zirconium disulfide, sheet, +1.5% uniaxial strain along a shortest lattice vector, other dimensions held by PBE -> electron affinity 5.23 eV
LiCo₂Sn in Fm3̄m by BLYP (remark: without LO-TO splitting) -> top optical phonon 376 cm-1
Li₃MnB₃O₇ in P1̄ by PBE+U -> largest spin moment on one atom 4.630 μB
bismuth telluride, sheet, +1.5% biaxial strain in its plane by LDA (remark: without LO-TO splitting) -> top optical phonon 148 cm-1
CaMnBi₂ in P4/nmm, +4.5% shear strain between [110] and [001] by PBE (remark: not the ground state) -> net moment 0.92 μB/atom
BiGaSe2Te in Cm by r2SCAN (remark: doubtful: it includes the strain energy of another functional's geometry) -> energy of formation -0.43 eV/atom
1T-SnSSe by PBE+D3(BJ) -> mean electron mass 0.32 m_e
RuCo₂PdSi₈ in Pmmm by PBEsol -> lowest optical phonon at the zone centre (negative if imaginary) 84.42 cm⁻¹
Sn₂SSe, sheet, on the lattice of Ge2SSe by PBEsol -> mean distance to the nearest neighbour 2.651 Å, height between the outermost atoms 3.294 Å, mean distance from the Sn site to its first shell of neighbours 2.776 Å
Zr₃Ag₃In₂ in Pmm2 by PET-OMat-S (machine-learned potential) (remark: doubtful: it relaxed to a cell whose proportions differ from the given one's by over 8%; without LO-TO splitting) -> top optical phonon 192 cm-1
SnSi₂ in I4̄m2 by r2SCAN -> shear modulus (Hill average) 48.70 GPa, Young's modulus (Hill average) 119.4 GPa, elastic constant C11 144.3 GPa, elastic constant C12 24.46 GPa, elastic constant C13 48.62 GPa
TiMo₅ in P4/mmm, +1% uniaxial strain along [100] by EAM (force field) -> energy relative to the unstrained cell 1.479 meV/atom, uniaxial stress, positive in tension 2.978 GPa
wolframite-type magnesium tungstate, -0.8% biaxial strain in the (100) plane by r2SCAN -> energy relative to the unstrained cell 1.349 meV/atom, mean in-plane stress, positive in tension -2.206 GPa
Al8P2As3Sb3 in P3m1, +1.2% uniaxial strain along [0001] by HSE06@PBE -> calculated smallest direct gap 0.878 eV
Hg₃ZnSeTe₃ in R3m by PBE -> volume 33.4 Å³/atom
Sn₂PbSi₅ in Cmm2 by GFN1-xTB (tight binding) -> volume 25.6 Å³/atom
Ba2MnVO6 in Pmm2 by PBEsol -> density of states within about 0.2 eV of the Fermi level 0.211 states/eV per atom, spin polarisation near the Fermi level 6.73 %, largest spin moment on one atom 2.861 μB
Tl₂VCS in P6̄m2 by HSE06 -> calculated band gap 0.00 eV
GaAl₃As₃Sb in R3m by LDA -> shear modulus (Hill average) 39.71 GPa, Young's modulus (Hill average) 99.70 GPa, elastic constant C11 127.5 GPa, elastic constant C12 40.70 GPa, elastic constant C13 34.18 GPa
La₂FeAlO₆ in P4/mmm by PBE -> density of states within about 0.2 eV of the Fermi level 0.277 states/eV per atom, spin polarisation near the Fermi level -57.63 %
LiFeS₂ in C2/m by PET-OMat-S (machine-learned potential) (remark: not the ground state) -> shear modulus (Hill average) 32.74 GPa, Young's modulus (Hill average) 86.57 GPa, highest zone-centre vibration of the computed cell 329.8 cm⁻¹, Poisson's ratio (Hill average) 0.322, longitudinal speed of sound in a polycrystal 5.818 km/s, transverse speed of sound in a polycrystal 2.981 km/s
Mo₄SSeTe₆ in P3m1, -0.8% biaxial strain in the (0001) plane by HSE06 -> calculated smallest direct gap 0.697 eV
Si₄Ge₃Sn in R3m by PET-MAD-S 1.6 (machine-learned potential) -> volume 22.8 Å³/atom
orthorhombic calcium chloride in Pnnm by PBEsol -> lowest optical phonon at the zone centre (negative if imaginary) 45.41 cm⁻¹, mean electronic relative permittivity 2.891, long-wavelength refractive index (mean over directions) 1.700; vs observed: refractive index = 1.605 (hydrophilite, at 589 nm)